Simulation summary

Calculations on GaAlB2AsP3 in Pm with GGA-PBEsol yield an empirically predicted hardness HV of 10.95 GPa, a longitudinal sound speed in the polycrystalline material of 7.445 km s⁻¹, a polycrystalline shear wave velocity of 4.460 km s⁻¹ and a Debye temperature from elastic wave velocities of 579.5 K.
With DFT-LDA, we obtain for cubic B4As3P in P-43m an empirically predicted hardness HV of 21.37 GPa, a longitudinal sound speed in the polycrystalline material of 8.420 km s⁻¹, a polycrystalline shear wave velocity of 5.396 km s⁻¹ and a Debye temperature from elastic wave velocities of 755.0 K.
Calculations on triclinic Al2Ga2PAs2Sb in P1 with GGA-PBEsol yield an empirically predicted hardness HV of 5.940 GPa, a longitudinal sound speed in the polycrystalline material of 5.253 km s⁻¹, a polycrystalline shear wave velocity of 2.996 km s⁻¹ and a Debye temperature from elastic wave velocities of 346.1 K.
Calculations on monoclinic B4AsP3 in Cm with r2SCAN meta-GGA yield an empirically predicted hardness HV of 24.91 GPa, a longitudinal sound speed in the polycrystalline material of 10.30 km s⁻¹, a polycrystalline shear wave velocity of 6.759 km s⁻¹ and a Debye temperature from elastic wave velocities of 959.2 K.
Calculations on trigonal B6AsN5 in P31m with GGA-PBEsol yield an empirically predicted hardness HV of 42.49 GPa, a longitudinal sound speed in the polycrystalline material of 12.84 km s⁻¹, a polycrystalline shear wave velocity of 8.249 km s⁻¹ and a Debye temperature from elastic wave velocities of 1408 K.
With GGA-PBEsol, we obtain for trigonal Al6As5N in P31m an empirically predicted hardness HV of 6.515 GPa, a longitudinal sound speed in the polycrystalline material of 6.116 km s⁻¹, a polycrystalline shear wave velocity of 3.372 km s⁻¹ and a Debye temperature from elastic wave velocities of 411.7 K.
In the lab, GaP (F-43m) shows a Knoop hardness of 945 kgf/mm², or 9.27 GPa (zincblende), a longitudinal speed of sound of 6.32 km/s (298 K), a transverse speed of sound of 3.75 km/s and a Debye temperature of 446 K (300 K). Calculations on zinc-blende GaP in F-43m with PET-OMAD-S (machine-learned potential) yield an empirically predicted hardness HV of 6.812 GPa, a longitudinal sound speed in the polycrystalline material of 5.773 km s⁻¹, a polycrystalline shear wave velocity of 3.294 km s⁻¹ and a Debye temperature from elastic wave velocities of 400.8 K.
Calculations on cubic Sn5Si3 in P-43m with GGA-PBEsol yield an empirically predicted hardness HV of 4.800 GPa, a longitudinal sound speed in the polycrystalline material of 4.463 km s⁻¹, a polycrystalline shear wave velocity of 2.553 km s⁻¹ and a Debye temperature from elastic wave velocities of 275.4 K.
With GGA-PBEsol, we obtain for monoclinic Ga4Al2As5P in Cm an empirically predicted hardness HV of 6.364 GPa, a longitudinal sound speed in the polycrystalline material of 5.294 km s⁻¹, a polycrystalline shear wave velocity of 3.031 km s⁻¹ and a Debye temperature from elastic wave velocities of 356.3 K.
With GGA-PBEsol, we obtain for triclinic AlGa3PAs2Sb in P1 an empirically predicted hardness HV of 6.089 GPa, a longitudinal sound speed in the polycrystalline material of 5.045 km s⁻¹, a polycrystalline shear wave velocity of 2.906 km s⁻¹ and a Debye temperature from elastic wave velocities of 335.8 K.
Calculations on monoclinic AlGa3P2Sb2 in C2 with GGA-PBEsol yield an empirically predicted hardness HV of 5.958 GPa, a longitudinal sound speed in the polycrystalline material of 5.049 km s⁻¹, a polycrystalline shear wave velocity of 2.904 km s⁻¹ and a Debye temperature from elastic wave velocities of 332.7 K.
With PET-OMAD-S (machine-learned potential), we obtain for zinc-blende SiGe an empirically predicted hardness HV of 7.016 GPa, a longitudinal sound speed in the polycrystalline material of 5.928 km s⁻¹, a polycrystalline shear wave velocity of 3.432 km s⁻¹ and a Debye temperature from elastic wave velocities of 409.8 K.
Calculations on Al4N3P in P-43m with vdW-DF-cx yield an empirically predicted hardness HV of 12.02 GPa, a longitudinal sound speed in the polycrystalline material of 9.317 km s⁻¹, a polycrystalline shear wave velocity of 5.223 km s⁻¹ and a Debye temperature from elastic wave velocities of 738.6 K.
Calculations on monoclinic Al4Si4As3P in Cm with GGA-PBEsol yield an empirically predicted hardness HV of 6.942 GPa, a longitudinal sound speed in the polycrystalline material of 6.797 km s⁻¹, a polycrystalline shear wave velocity of 3.881 km s⁻¹ and a Debye temperature from elastic wave velocities of 461.2 K.
With GGA-PBEsol, we obtain for triclinic Al7P4SbAs2 in P1 an empirically predicted hardness HV of 6.180 GPa, a longitudinal sound speed in the polycrystalline material of 6.481 km s⁻¹, a polycrystalline shear wave velocity of 3.619 km s⁻¹ and a Debye temperature from elastic wave velocities of 426.9 K.
Calculations on cubic Ge5SiN8 in F-43m with PET-OMat-S (machine-learned potential) yield an empirically predicted hardness HV of 25.92 GPa, a longitudinal sound speed in the polycrystalline material of 8.639 km s⁻¹, a polycrystalline shear wave velocity of 5.341 km s⁻¹ and a Debye temperature from elastic wave velocities of 816.2 K.
Calculations on monoclinic InGaAl4P2Sb4 in Cm with GAM yield an empirically predicted hardness HV of 5.024 GPa, a longitudinal sound speed in the polycrystalline material of 4.777 km s⁻¹, a polycrystalline shear wave velocity of 2.834 km s⁻¹ and a Debye temperature from elastic wave velocities of 307.3 K.
Calculations on monoclinic Al3GaAs2Sb2 in C2 with GGA-PBEsol yield an empirically predicted hardness HV of 5.169 GPa, a longitudinal sound speed in the polycrystalline material of 4.941 km s⁻¹, a polycrystalline shear wave velocity of 2.793 km s⁻¹ and a Debye temperature from elastic wave velocities of 313.3 K.
With GGA-PBEsol, we obtain for triclinic In2AlGaB2P6 in P1 an empirically predicted hardness HV of 8.404 GPa, a longitudinal sound speed in the polycrystalline material of 6.469 km s⁻¹, a polycrystalline shear wave velocity of 3.717 km s⁻¹ and a Debye temperature from elastic wave velocities of 466.1 K.
Calculations on GaAl3AsP2Sb in Cm with GGA-PBEsol yield an empirically predicted hardness HV of 5.983 GPa, a longitudinal sound speed in the polycrystalline material of 5.808 km s⁻¹, a polycrystalline shear wave velocity of 3.272 km s⁻¹ and a Debye temperature from elastic wave velocities of 381.3 K.
With GGA-PBEsol, we obtain for AlInGa4P2Sb4 in Cm an empirically predicted hardness HV of 4.464 GPa, a longitudinal sound speed in the polycrystalline material of 4.348 km s⁻¹, a polycrystalline shear wave velocity of 2.425 km s⁻¹ and a Debye temperature from elastic wave velocities of 269.0 K.
Calculations on triclinic In4GaAlP2As4 in P1 with GGA-PBEsol yield an empirically predicted hardness HV of 4.826 GPa, a longitudinal sound speed in the polycrystalline material of 4.590 km s⁻¹, a polycrystalline shear wave velocity of 2.520 km s⁻¹ and a Debye temperature from elastic wave velocities of 285.2 K.
With HISS, we obtain for Al3BAs2P2 in Fmm2 an empirically predicted hardness HV of 9.845 GPa, a longitudinal sound speed in the polycrystalline material of 7.532 km s⁻¹, a polycrystalline shear wave velocity of 4.421 km s⁻¹ and a Debye temperature from elastic wave velocities of 547.9 K.